Within transition-state theory on r²SCAN+rVV10, one H2O molecule in vitreous Si₄O₅N₂ (at one cell's bottleneck, in a ring of 9 Si, 2 N and 7 O atoms, centred 2.12 Å from the nearest atom of the undisturbed glass, closest contact O to Si 2.03 Å) (remark: not checked against measurements; a learned potential made the glass; may hold only below about 10^2 Pa; for the intact gas, which may also react with the glass; a lower path may be missing; the top is approximate, as no saddle converged; uncertain by an order of magnitude or more; a real film may be far more permeable) is found to have a log10 of the permeability in mol/(m s Pa) (that cell's, dilute gas, 25 °C) of -18.4.

The etch step (*Si)2(*SiCl)GeCl + HCl(g) → (*Si)(*SiCl)GeCl2 + *SiH (HCl breaking the Ge-Si back bond; Ge in place of the reacting Si atom) on Si(100)-(2×1), with one Cl on each dimer atom (1.18 nm² cell) was studied in r²SCAN+rVV10, where its length of the new Ge-Cl bond in the product equals 2.17 Å and its length of the new Si-H bond in the product equals 1.49 Å.

Within DFT-r2SCAN, a surface Si vacancy on Si/Ti-terminated TiSi(001) (FeB structure) (most stable bulk-truncated termination) (remark: not checked against measurements; may include the magnetism of the slab's underside; uses lower magnetic states in which it wasn't relaxed; this ideal face wouldn't be stable in equilibrium) is found to have a Vineyard attempt frequency (along [010]) of 240 THz and a magnitude of the saddle's imaginary frequency (along [010]) of 2.5 THz.

Within transition-state theory on r²SCAN+rVV10 (no better than guessing on published processes), the initial uptake of SiH2Cl2 with no inhibitor on adsorbate-free Ge(100) with dimers buckled in a p(2×2) pattern relative to a-Al₂O₃ (OH coverage 7.2 nm⁻²) (partial pressure of the precursor: 10 Pa) (remark: this method missed its lab check on sticking probabilities; first steps on ideal surfaces, not a film's selectivity; one patch of a glass that a learned potential made; the limits are for a further step that takes 1 s or no time; the slab has a lower form; this approach missed its lab check on selectivity; uptake on Al2O3 may be too high) is found to have a lower limit of log10 of the uptake rate on bare Ge over that on Al2O3 (400 °C) of -4.9, a lower limit of log10 of the uptake rate on bare Ge over that on Al2O3 (500 °C) of -6.1, a lower limit of log10 of the uptake rate on bare Ge over that on Al2O3 (600 °C) of -6.9, a upper limit of log10 of the uptake rate on bare Ge over that on Al2O3 (400 °C) of -3.2, a upper limit of log10 of the uptake rate on bare Ge over that on Al2O3 (500 °C) of -3.2 and a upper limit of log10 of the uptake rate on bare Ge over that on Al2O3 (600 °C) of -3.0.

Within HSE06 ΔSCF on r²SCAN+rVV10 geometries, a surface Zn atom (bonded to 3 O, and to O of the adsorbate; 1.2 Å below the adsorbate-free surface's top heavy atom) beside the adsorbed product of the step O-ZnEt* + H2O → O-Zn(OH)* + C2H6 (earlier: ZnEt2 binds at O-H and loses Et as C2H6) on hydroxylated wurtzite ZnO(0001) surface with 5.6 OH per nm² in bridge sites (adsorbate coverage of 0.92 per nm²) (remark: its lab check passed, but had no case like this; the slab has an unscreened polarization field; the slab's own field lowers the top's lines by roughly 0.2 eV against the substrate's; its calibration, in a metal, may not carry over; the product may have lower forms) is found to have a core-level Zn 2p3/2 binding energy (from the vacuum level of the adsorbate-free surface, calibrated to one measured line) of 1024.25 eV.

A Ga atom (bonded to 3 C, and to O of the surface) of intact adsorbed GaMe3 on α-cristobalite SiO2(101) with 4.9 single silanols per nm² (coverage 0.61 per nm²) was studied in r²SCAN+rVV10, where its shortest bond length Ga-C equals 1.97 Å, its longest bond length Ga-C equals 1.98 Å, its bond length Ga-O (to the surface) equals 2.26 Å and its height above the adsorbate-free surface's top heavy atom equals 1.6 Å.

Within r²SCAN-D4//PBE0-D3(BJ), the gas-phase reaction AlMe2(OiPr) + HF → AlMeF(OiPr) + CH4 (remark: not checked against measurements; the reactants first form a complex; the barrier from the reactants' complex may be much higher) is found to have an activation enthalpy at 298 K (one step, from separated reactants) of -33.9 kJ/mol.

the aqueous cleavage of the B-O bond of B(OH)2-OPO(OH)2 (a cluster model of borophosphosilicate glass) by F⁻ (extra explicit waters: 3, etchant: 1 M, mechanism: associative) was studied in ωB97M-V/SMD//B3LYP-D4 (remark: this method missed its lab check), where its electronic energy of the reactant complex relative to the separated reactants equals -99.5 kJ/mol, its electronic energy of the first transition state relative to the separated reactants (B-F forms and H transfer) equals -74.7 kJ/mol, its electronic energy of the intermediate relative to the separated reactants (adduct) equals -120.9 kJ/mol, its electronic energy of the second transition state relative to the separated reactants (B-O breaks) equals -83.1 kJ/mol and its electronic energy of the product complex relative to the separated reactants equals -112.2 kJ/mol.

the insertion channel of the gas-phase SiF₂ + AlH(CH₃)₂ reaction leading to AlH(SiF₂CH₃)(CH₃) was studied in CCSD(T)//ωB97X-D3(BJ), where its reaction enthalpy at 298 K equals -129.8 kJ/mol.

a single Mo adatom on 4H-SiC(0001), with one H on each top Si atom (including any reaction with the surface) was studied in r²SCAN+rVV10 (remark: this method missed its lab check; it reacts with the surface, and a lower structure may well be missing), where its binding energy against the free atom (positive if bound) equals 1.29 eV.

Within r²SCAN+rVV10, the etch reaction AlF3(s) + NMe3(g) → AlF3(NMe3)(g) of bulk AlF₃ crystal (R-3c) is found to have an overall reaction energy per atom removed of 1.31 eV.

Sc-doped polar orthorhombic Hf₀.₅Zr₀.₅O₂ (Pca2₁) with Sc on 6.25% of cation sites and charge-compensating vacancies on 1.56% of O sites (film orientation (111), biaxial strain 0%, alloy model: one Hf₁₅Zr₁₅Sc₂O₆₃ SQS, domain state: single, tensor axes: 1 = long axis, 3 = P direction from the fluorite reference) was studied in DFT-PBEsol (remark: not checked against measurements), where its piezoelectric constant e33 equals -1.18 C/m², its piezoelectric constant e31 equals -1.26 C/m², its piezoelectric constant e32 equals -1.43 C/m², its piezoelectric constant e15 equals -0.19 C/m² and its piezoelectric constant e24 equals 0.71 C/m².